Calculated properties

PdH2 in Fm-3m; r2SCAN meta-GGA; D_calc: 8.20 g/cc; formation energy with respect to competing phases: 128 meV/atom; density of states at the Fermi level: 0.03 per eV per atom
triclinic ScIBr in P-1; r²SCAN+rVV10; atomic volume: 30.3 Å3/atom
orthorhombic BPS4 in I222; r²SCAN+rVV10; D_calc: 2.17 g/cc; cohesive energy: 4.05 eV per atom; vs lab value: density = 1.98 g/cm³ (α, orthorhombic, experimental, not X-ray)
tetragonal Cs2Al[B(OH)4](OH)4 in P-4; r2SCAN meta-GGA; D_calc: 3.06 g/cc; formation energy with respect to competing phases: 14 meV/atom; cohesive energy: 4.32 eV per atom